Compound	Space group	System	Theory	Result
Al₂GaScAs₄	C2/m	-	DFT-r2SCAN	density 5.087 g/cm³; mean distance to the nearest neighbour 2.614 Å; lattice constant a 12.54 Å; lattice constant b 3.751 Å; lattice constant c 6.590 Å; β of the conventional cell 99.36 °
Tl₂Co	Fddd	-	DFT-r2SCAN	density 12.33 g/cm³; mean distance to the nearest neighbour 2.831 Å; lattice constant a 5.538 Å; lattice constant b 9.665 Å; lattice constant c 18.84 Å; mean distance from the Tl site to its 15 nearest neighbours 3.304 Å
Ga₄NiRu₂Y	R-3m	-	DFT-r2SCAN	density 8.234 g/cm³; mean distance to the nearest neighbour 2.567 Å; lattice constant a 4.171 Å; lattice constant c 25.25 Å; mean distance from the Ru site to its 10 nearest neighbours 2.655 Å
Li₄Au₅	I4/mmm	-	DFT-r2SCAN	density 11.49 g/cm³; mean distance to the nearest neighbour 2.668 Å; lattice constant a 8.485 Å; lattice constant c 4.065 Å; mean distance from the Li site to its 12 nearest neighbours 2.900 Å
Sr3CuTiO6	C2/c	-	DFT-PBEsol	density 5.273 g/cm³; mean distance to the nearest neighbour 2.104 Å; lattice constant a 9.135 Å; lattice constant b 9.731 Å; lattice constant c 6.679 Å; β of the conventional cell 93.92 °
RhV₃Ta₂	R-3m	-	DFT-r2SCAN	density 11.41 g/cm³; mean distance to the nearest neighbour 2.640 Å; lattice constant a 4.977 Å; lattice constant c 12.56 Å; mean distance from the Ta site to its 16 nearest neighbours 2.981 Å
SnHfO₄	C2/m	-	DFT-r2SCAN	density 7.017 g/cm³; mean distance to the nearest neighbour 1.986 Å; lattice constant a 13.03 Å; lattice constant b 3.961 Å; lattice constant c 6.934 Å; β of the conventional cell 107.2 °
Ag₃CrS₄	P-43m	-	DFT-PBEsol	density 4.116 g/cm³; mean distance to the nearest neighbour 2.299 Å; lattice constant a 5.880 Å; mean distance from the S site to its 4 nearest neighbours 2.392 Å
CuAsS₄	C2/m	-	r2SCAN+D3(BJ)	density 4.047 g/cm³; mean distance to the nearest neighbour 2.316 Å; lattice constant a 10.67 Å; lattice constant b 3.414 Å; lattice constant c 6.211 Å; β of the conventional cell 104.7 °
LiNa2VSe4	I-42m	-	DFT-HSE06	density 3.408 g/cm³; mean distance to the nearest neighbour 2.490 Å; lattice constant a 7.813 Å; lattice constant c 6.701 Å; mean distance from the Li site to its 8 nearest neighbours 3.172 Å
COTe	R3m	-	HSE06+D3	density 2.850 g/cm³; mean distance to the nearest neighbour 1.413 Å; lattice constant a 7.055 Å; lattice constant c 6.309 Å; mean distance from the Te site to its first shell of neighbours 1.926 Å
Al₂In₂ScN₅	R3m	R3m ordering, 30% unlike pairs	DFT-r2SCAN	density 4.984 g/cm³; mean distance to the nearest neighbour 1.995 Å; lattice constant a 3.337 Å; lattice constant c 82.64 Å
CdZn₂Sn₃Se₃Te₃	P31m	-	DFT-r2SCAN	density 5.637 g/cm³; mean distance to the nearest neighbour 2.638 Å; lattice constant a 7.560 Å; lattice constant c 7.255 Å; mean distance from the Sn site to its 4 nearest neighbours 2.982 Å
Bi₅Hf₃In	P6/mmm	-	DFT-r2SCAN	density 9.931 g/cm³; mean distance to the nearest neighbour 3.160 Å; lattice constant a 6.027 Å; lattice constant c 9.011 Å; mean distance from the Hf site to its 10 nearest neighbours 3.048 Å
GaTa₄GeC₂	P-6m2	-	DFT-r2SCAN	density 13.01 g/cm³; mean distance to the nearest neighbour 2.329 Å; lattice constant a 3.192 Å; lattice constant c 12.88 Å; mean distance from the Ta site to its 3 nearest neighbours 2.191 Å
ordered In₀.₅Ga₀.₅As	P3m1	-	DFT-r2SCAN	density 5.420 g/cm³; mean distance to the nearest neighbour 2.506 Å; lattice constant a 4.151 Å; lattice constant c 6.864 Å; mean distance from the As site to its 4 nearest neighbours 2.554 Å
InIr₂B	Cmcm	-	DFT-r2SCAN	density 15.32 g/cm³; mean distance to the nearest neighbour 2.363 Å; lattice constant a 2.919 Å; lattice constant b 13.12 Å; lattice constant c 5.773 Å; mean distance from the In site to its 13 nearest neighbours 2.906 Å
cobalt metagermanate (CoGeO₃)	R32	AFM stacking of FM (10-10) layers	DFT-r2SCAN	density 6.124 g/cm³; mean distance to the nearest neighbour 1.924 Å
CrZn₂S₄	Ama2	-	rev-vdW-DF2	density 3.438 g/cm³; mean distance to the nearest neighbour 2.238 Å; lattice constant a 7.809 Å; lattice constant b 7.776 Å; lattice constant c 9.894 Å
ZnCd2Sn3O6	P4mm	-	r2SCAN+rVV10	density 6.203 g/cm³; mean distance to the nearest neighbour 2.164 Å; lattice constant a 3.938 Å; lattice constant c 12.81 Å; mean distance from the Zn site to its 4 nearest neighbours 1.981 Å
PtFe₃Hf₄	Pmmm	AFM stacking of FM (100) layers	DFT-r2SCAN	density 13.76 g/cm³; mean distance to the nearest neighbour 2.720 Å
Cd₂KGe₂As₃	R-3m	-	DFT-r2SCAN	density 5.005 g/cm³; mean distance to the nearest neighbour 2.777 Å; lattice constant a 4.619 Å; lattice constant c 34.15 Å; mean distance from the Ge site to its 3 nearest neighbours 2.737 Å
NbCu	Pm-3m	-	DFT-PBEsol	density 8.811 g/cm³; mean distance to the nearest neighbour 2.675 Å; lattice constant a 3.089 Å; mean distance from the Nb site to its 8 nearest neighbours 2.675 Å
NaGaHfTe4	Cm	-	DFT-r2SCAN	density 5.728 g/cm³; mean distance to the nearest neighbour 2.829 Å; lattice constant a 15.44 Å; lattice constant b 4.023 Å; lattice constant c 7.368 Å; β of the conventional cell 98.07 °